DFT results

Compound  Space group  Case  Method  Result
Zn2CdO3  Cmc21  -  DFT (PBEsol)  shear modulus (Hill average) 30.62 GPa; Young's modulus (Hill average) 85.20 GPa; energy of mixing from ZnO and CdO in the P63mc structure -0.404 meV/atom; Poisson's ratio (Hill average) 0.392; longitudinal speed of sound in a polycrystal 5.269 km/s; transverse speed of sound in a polycrystal 2.225 km/s
RbBe₄As₃  P4/mmm, #123  neutral point defect Va_As (8-fold site), 64-atom simulation cell  DFT (PBEsol)  net spin moment of the cell 0.973 μB; largest spin moment on one atom 0.034 μB
CdZn₃S₃Te  Cm, #8  point defect P_S (site 3 of 3), 1-in-12 replacement  DFT (PBEsol)  substitution energy 1.30 eV
In₄Ga₄As₇Sb  Pm, #6  -  N12  calculated gap between filled and empty levels 0.000 eV
CaPd4Au8  C2/m  neutral Au interstitial, 26-atom cell, from the pure elements  SevenNet-l3i5 (machine-learned potential)  formation energy 1.26 eV
Ti3AgTe6  R-3  -  DFT (PBEsol)  formation energy -0.61 eV per atom
Ca₃Mg₄La(110)  P4/mmm, #123  d_slab = 11.1 Å  HSE06 hybrid DFT  calculated band gap 0.00 eV
LaRhAl₁₁  P-1, #2  neutral point defect La_Al (next to 12 Al, 1 La and 1 Rh), 26-atom supercell, referenced to the pure elements  PET-MAD-S 1.6 (machine-learned potential)  formation energy 0.34 eV